[DFT-HSE06] Ba3Cu2Si4 (C2/m), (001) surface, 8.7 Å film: work function = 3.03 eV
[DFT-r2SCAN] La2Pt3IrSn4 (C222), neutral La vacancy, 30-atom cell: mean outward shift of the defect site's first shell of neighbours = 0.008 Å, largest shift of a host atom = 0.169 Å
[DFT-r2SCAN] MgCdSe2 (Pmc21), neutral Se vacancy (site 2 of 2), 32-atom cell, from the pure elements: defect formation energy = 3.51 eV
[optB88-vdW] ScS (P63/mmc, No. 194), tungsten incorporated on the scandium sublattice, on 1 of 16 sublattice sites: density of states within about 0.4 eV of the Fermi level = 0.500 states/eV per atom
[AK13] In2Y2SeS5 (Cm, No. 8): calculated band gap = 1.61 eV
[DFT-PBEsol] CaPd2In7 (I4/mmm), (100) surface, 9.2 Å film (remark: doubtful): density of states within about 0.2 eV of the Fermi level = 0.618 states/eV per atom
[DFT-PBEsol] V5Au (Cmmm): bulk modulus = 203 GPa
[r2SCAN+D3(BJ)] PdRh5Y6 (Cmmm, No. 65): energy of formation = -0.90 eV per atom